Calculated properties

Calculations on rhombohedral Ta₂CSi [R3̄m] with revPBE yield a formation energy of -0.4 eV/atom.

With vdW-DF-C09, we obtain for orthorhombic Ga₄As₃Sb [Amm2] a formation energy of -0.2 eV/atom.

With DFT (PBE), we obtain for L12 Pt₃In a formation energy of -0.3 eV/atom.

Calculations on NaMnF3 [Pm-3m] with DFT (PBEsol) yield a formation energy of -2.4 eV/atom.

With PET-OMat-S+D3(BJ) (machine-learned potential), we obtain for trigonal InGa₃Se₃S [P3m1] a formation energy of -0.5 eV/atom.

With WC, we obtain for Ta4C3 [R3m] (remark: doubtful: it includes the strain energy of another functional's geometry) a formation energy of -0.6 eV/atom.

With DFT (PBEsol), we obtain for zinc blende SiGe a formation energy of 0.0 eV/atom.

With LAK, we obtain for GeSn5O6 [Cm] (remark: doubtful: it includes the strain energy of another functional's geometry) a formation energy of -1.4 eV/atom.

Calculations on MoWO5 [I4mm] with DFT (PBE) yield a formation energy of -1.9 eV/atom.

Calculations on tetragonal MgCd₄S₄Se [I4̄m2] with DFT (PBE) (remark: doubtful: it includes the strain energy of another functional's geometry) yield a formation energy of -0.7 eV/atom.

With PET-OMat-S (machine-learned potential), we obtain for trigonal GaIn₂Sb₃ [P3m1] a formation energy of -0.1 eV/atom.

Calculations on trigonal GaIn₂AsSb₂ [P3m1] with r2SCAN meta-GGA yield a formation energy of -0.3 eV/atom.

With AM05, we obtain for tetragonal KGeI₂Br [P4/mmm] a formation energy of -1.0 eV/atom.

Calculations on cubic Co₃Cr₄O₆F₆ [I4̄3m] with PBE+U yield a formation energy of -1.9 eV/atom.

Calculations on Ti3Se4Te2 [P-3m1] with PBE+D3(BJ) yield a formation energy of -1.0 eV/atom.

With DFT (PBE), we obtain for cubic LuLaCrGa₆ [F4̄3m] a formation energy of -0.4 eV/atom.

With PBE+D3(BJ), we obtain for rhombohedral CsNaF₂ [R3̄m] a formation energy of -2.7 eV/atom.

Calculations on GeSb2SeTe3 [Imm2] with DFT (PBE) yield a formation energy of -0.1 eV/atom.

Calculations on inverse perovskite Ti₃InC with DFT (PBEsol) yield a formation energy of -0.6 eV/atom.

With r2SCAN meta-GGA, we obtain for rhombohedral Ga₃Al₂As₃Bi₂ [R3m] (remark: doubtful: it includes the strain energy of another functional's geometry) a formation energy of -0.2 eV/atom.

Calculations on monoclinic Nb₂TiWS₈ [Cm] with AM05 (remark: doubtful: it includes the strain energy of another functional's geometry) yield a formation energy of -0.7 eV/atom.

Calculations on tetragonal Na₂CuInP₂ [P4̄m2] with PW91 yield a formation energy of -0.3 eV/atom.

With DFT (PBE), we obtain for trigonal Co₂PtSi₆ [P3̄m1] (remark: doubtful: it includes the strain energy of another functional's geometry) a formation energy of -0.4 eV/atom.

With DFT (PBE), we obtain for orthorhombic MgGeV₂O₈ [Amm2] a formation energy of -2.0 eV/atom.

With DFT (PBEsol), we obtain for tetragonal MoSn₂ [I4/mmm] a formation energy of 0.0 eV/atom.

Calculations on monoclinic Zr₄Ni₂In₅ [P2/m] with DFT (PBE) yield a formation energy of -0.4 eV/atom.

With PET-OMat-S (machine-learned potential), we obtain for GeSn2N4 [Pm] a formation energy of 0.2 eV/atom.

Calculations on orthorhombic Ni₃AgZn₄ [Cmmm] with DFT (PBEsol) yield a formation energy of -0.2 eV/atom.

Calculations on rhombohedral CrTaN₂ [R3̄m] with DFT (PBEsol) yield a formation energy of -0.8 eV/atom.

Calculations on orthorhombic BaSrHfTiO₆ [Pmmm] with DFT (PBEsol) yield a formation energy of -3.4 eV/atom.

Calculations on a two-dimensional (2D) nanosheet of Bi₂Sb₄Se₆Te₃ with DFT-LDA (remark: doubtful: it includes the strain energy of another functional's geometry) yield a formation energy of -0.1 eV/atom.

Calculations on monoclinic TiHfGe₂Si₂ [C2] with DFT-LDA (remark: doubtful: it includes the strain energy of another functional's geometry) yield a formation energy of -0.5 eV/atom.